{"compound": "wurtzite cadmium sulphide", "space_group": "P6_3mc", "system": "(21-30) face, terminated by CdS over CdS", "method": "r2SCAN+rVV10", "outward relaxation of surface Cd atoms relative to the slab center [Å]": -0.54, "outward relaxation of surface S atoms relative to the slab center [Å]": 0.14}
{"compound": "YGe2", "space_group": "Cmmm", "system": "(010) face, terminated by Ge over Y, Ge and Ge", "method": "r²SCAN", "outward relaxation of surface Ge atoms relative to the slab center [Å]": 0.00}
{"compound": "CsNaMoO4·2H2O", "space_group": "P2_12_12_1", "system": "(001) face, terminated by O over O and H", "method": "r²SCAN", "outward relaxation of surface O atoms relative to the slab center [Å]": -0.21}
{"compound": "BaPr2MnS5", "space_group": "I4/mcm", "system": "(101) surface, ending in half a plane of S over S and Pr", "method": "r²SCAN", "outward relaxation of surface S atoms relative to the slab center [Å]": 0.14}